DFT results

When (111)-oriented polar orthorhombic Hf<sub>0.5</sub>Zr<sub>0.5</sub>O<sub>2</sub> (space group Pca2_1) between short-circuited (0001)-oriented ruthenium electrodes (6 cation planes thick, ordered alloy, hcp Ru strained to fit the film, abrupt single-domain model, polarization counted from cubic fluorite, with Al in place of all the outermost cations and 1/2 O removed for each outermost cation at its top interface, polarized toward the top interface) is calculated with LDA on r2SCAN+rVV10 geometries (remark: not checked against measurements), the out-of-plane electric field in the film (negative if it opposes the polarization) is 0.0 MV/cm.
When gaseous Mo(MeCp)(CO)2 (name: dicarbonyl(methylcyclopentadienyl)molybdenum) is calculated with r2SCAN-D4//ωB97X-D3(BJ), the electronic energy of the quartet relative to the doublet is 0.24 eV.
We ran ωB97M-V//ωB97X-D3(BJ) on the unimolecular decomposition MnI(CO)2⁻ → I⁻ + Mn(CO)2 in vacuum (remark: not checked against measurements; spin-contaminated) and found that its dissociation energy at 0 K is 2.00 eV.
When the gas-phase reaction Al(C2H5)2(MeCp) → Al(C2H5)(MeCp) + C2H5 is calculated with a collision-limit estimate on PBE0-D3(BJ) with Lindemann falloff (remark: not checked against measurements), the log10 of an upper bound on the rate constant in s⁻¹ (300 °C, in 100 Pa of N2) is -5.4.